DFT results

compound, case, theory, remark, result
Im-3m Li(111) on P-3m1 HfS2(0001), -, r2SCAN+rVV10, this method failed a lab check: work of separation, work of separation per unit area 1.43 J m⁻²
CoPt(001)/Cu2CdSnTe4(001) junction, -, r2SCAN+rVV10, this method failed a lab check: work of separation, work of separation per unit area 1.99 J m⁻²
Ni(111) contact to single-layer MoSSe (Se side down), -, r2SCAN+rVV10, -, work of separation without relaxation 1.183 J m⁻²; interface distance d 2.276 Å; contact work function 4.992 eV; ΔE_vac on adding the sheet 0.254 eV
crystalline Ru3Mo/a-HfO2 interface, -, r2SCAN, a learned potential made the glass; this method failed its lab check, metal gate effective work function 4.240 eV
Ta/BP(001) stack, -, r2SCAN, -, interfacial energy γ 0.23 J m⁻²
monolayer SnSb2Te4 stacked on monolayer PbI2, -, r2SCAN+rVV10 with HSE06 band edges, this method failed a lab check: barrier for holes, valence band offset ΔE_v (positive if lower in the top layer) -1.806 eV
RhSn on O-terminated diamond(001), -, r2SCAN, -, interfacial energy γ -1.75 J m⁻²
InGaZnO4(11-20) on top of BaTe3(100), -, r2SCAN+rVV10 with HSE06 band edges, -, valence band offset ΔE_v (positive if lower in the substrate) -2.05 eV; conduction band offset ΔE_c (positive if lower in the substrate) -0.45 eV
Gd3Si5/GaAs(001) stack, -, r2SCAN, -, interfacial energy γ -0.20 J m⁻²
Cd3Pd/a-ZrO2 interface, -, r2SCAN, a learned potential made the glass; this method failed a lab check: effective work function on HfO₂, metal gate effective work function 3.973 eV
Ti4O5(001)/Ca4Bi2O(001) junction, -, r2SCAN+rVV10, this method failed a lab check: work of separation, work of separation per unit area 1.36 J m⁻²
"Er3Si5/Si(001) stack, with O segregation", -, r2SCAN with HSE06 band edges, this method failed its lab check; 4f levels left out, Schottky barrier Φ_n 0.27 eV; Schottky barrier Φ_p 0.85 eV
SrCN2(01-12)/NdAlO3(01-12) junction, -, r2SCAN+rVV10, -, smallest cross-interface atomic separation 2.34 Å
interstitial hydrogen segregated at the Ti5Si3(0001)/Si0.5Ge0.5(111) interface, 1.88·10¹⁴ at./cm², HSE06, the contact is strongly strained; an idealized interface; the same calculation in r2SCAN failed its lab check, interfacial segregation energy relative to bulk Si0.5Ge0.5 -1.63 eV; interfacial segregation energy relative to bulk Ti5Si3 0.72 eV; impurity energy difference (Ti5Si3 bulk minus Si0.5Ge0.5 bulk) -2.35 eV
WGe2 on ZnS(110), -, r2SCAN, -, interfacial energy γ 1.26 J m⁻²
InGaAs2 covered by a-GaNdO3, -, r2SCAN with hybrid band edges, a learned potential made the glass; this method failed its lab check; 4f levels left out, conduction band offset ΔE_c (positive if lower in the semiconductor) 2.08 eV; valence band offset ΔE_v (positive if lower in the insulator) 2.563 eV